PBEsol gives fluorine at an interstitial site neighboring hydrogen at an interstitial site (Fᵢ–Hᵢ) in diamond-cubic germanium (at the measured lattice, charge 0, C3v symmetry) (remark: the structure may be metastable in r2SCAN) a shortest H–Ge bond length at the defect (64-site supercell, single k-point) of 1.572 Å and a bond length r(F–Ge) at the defect centre (64-site cell, one-point Brillouin-zone sampling) of 1.919 Å.